amorphous Zn54Ge20W20In6 oxide | r2SCAN (remark: a learned potential made the glass) | static dielectric constant: 11.7
Ge<sub>32</sub>Se<sub>63</sub>S<sub>5</sub> glass | r2SCAN (remark: a learned potential made the glass) | static dielectric constant: 7.98
Si<sub>0.7</sub>Al<sub>0.3</sub>O<sub>1.212</sub>N<sub>0.426</sub> glass | r2SCAN (remark: a learned potential made the glass) | static dielectric constant: 6.17
As<sub>23</sub>Se<sub>57</sub>Te<sub>20</sub> glass | r2SCAN with HSE06's shift (remark: a learned potential made the glass; this method failed a lab check: Tauc gap, between like materials) | calculated Tauc optical gap: 1.19 eV
amorphous Zn76Ge24 oxide | r2SCAN with HSE06's shift (remark: a learned potential made the glass) | refractive index at 633 nm: 1.932
63.9Ta<sub>2</sub>O<sub>5</sub>–36.1SiO<sub>2</sub> glass (mol%) | r2SCAN with HSE06's shift (remark: a learned potential made the glass) | calculated Tauc optical gap: 4.82 eV | refractive index at 633 nm: 1.974
39.9Ta<sub>2</sub>O<sub>5</sub>–39.2TiO<sub>2</sub>–21WO<sub>3</sub> glass (mol%) | r2SCAN+rVV10 (remark: a learned potential made the glass) | density (d): 6.386 g/cm³ | tensile modulus: 82.4 GPa | average cation CN: 5.53 | mean bond length ⟨d⟩: 1.928 Å | formation energy: -2.94 eV atom⁻¹
amorphous Co76B15Y9 | r2SCAN (remark: a learned potential made the glass) | density (d): 7.756 g/cm³ | average coordination number Z: 11.9 | mean bond length ⟨d⟩: 2.522 Å | formation energy: -0.00123 eV atom⁻¹
amorphous Ga27Ge18Se55 | r2SCAN+rVV10 (remark: a learned potential made the glass) | density (d): 4.790 g/cm³ | tensile modulus: 33.7 GPa | average coordination number Z: 3.15 | mean bond length ⟨d⟩: 2.485 Å | formation energy: -0.422 eV atom⁻¹
amorphous Ge18Si6Se76 | r2SCAN+D3 (remark: a learned potential made the glass) | formation energy: -0.157 eV atom⁻¹
Si<sub>0.56</sub>Sr<sub>0.28</sub>Ba<sub>0.16</sub>O<sub>0.654</sub>N<sub>0.604</sub> glass | r2SCAN (remark: a learned potential made the glass) | static dielectric constant: 11.3
amorphous Ta70La30 oxide | r2SCAN+rVV10 (remark: a learned potential made the glass) | density (d): 7.524 g/cm³ | tensile modulus: 93.8 GPa | average cation CN: 6.32 | mean bond length ⟨d⟩: 2.167 Å | formation energy: -3.29 eV atom⁻¹
Si<sub>20</sub>S<sub>80</sub> glass | a learned potential | mass per unit volume: 1.740 g/cm³ | number density (ρ<sub>N</sub>): 33.52 atoms/nm³ | MCN: 2.409
H<sub>35</sub>Si<sub>30</sub>N<sub>25</sub>O<sub>10</sub> glass (ρ = 2.206 g/cm³) | r2SCAN (remark: a learned potential made the glass) | static dielectric constant: 5.63
C<sub>42</sub>Si<sub>24</sub>H<sub>18</sub>B<sub>16</sub> glass (ρ = 1.778 g/cm³) | r2SCAN+rVV10 (remark: a learned potential made the glass) | tensile modulus: 115 GPa | mean bond length ⟨d⟩: 1.799 Å | formation energy: 0.187 eV atom⁻¹ | pressure (−Tr(σ)/3): -4.2 GPa
As<sub>18</sub>Se<sub>49</sub>S<sub>33</sub> glass | r2SCAN+rVV10 (remark: a learned potential made the glass) | density (d): 3.642 g/cm³ | tensile modulus: 12.5 GPa | average coordination number Z: 2.18 | mean bond length ⟨d⟩: 2.305 Å | formation energy: 0.0413 eV atom⁻¹